First-principles data

Task: estimate the r²SCAN, against HSE06's band edges result for interstitial Ni in GaAl3O6 in R-3.
Answer: donor ionisation energy (E$_{C}$ − E$_{D}$) 1.88 eV, acceptor level above the VBM 6.57 eV and distance of the deepest charge transition level from the closer band edge 2.19 eV

Q: What does r²SCAN, against HSE06's band edges give for $\mathrm{Co_{i}}$ in β-silicon triboride?
A: The donor ionisation energy (E$_{C}$ − E$_{D}$) is 0.82 eV, the acceptor level above the VBM is 1.84 eV and the distance of the deepest charge transition level from the closer band edge is 0.82 eV.

Task: estimate the r²SCAN, against HSE06's band edges result for $\mathrm{In_{Nb}}$ in ordered LiTa$_{0.5}$Nb$_{0.5}$O$_{3}$ in R3.
Answer: donor ionisation energy (E$_{C}$ − E$_{D}$) 4.00 eV, acceptor level above the VBM 1.10 eV, distance of the deepest charge transition level from the closer band edge 1.41 eV, defect PL peak position 2.29 eV and classical carrier capture barrier ΔE$_{b}$ 0.94 eV

Task: estimate the r²SCAN, against HSE06's band edges result for $\mathrm{Ni_{i}}$ in aluminum monoxycarbide in R$\bar{3}$m.
Answer: donor ionisation energy (E$_{C}$ − E$_{D}$) 1.63 eV and distance of the deepest charge transition level from the closer band edge 0.12 eV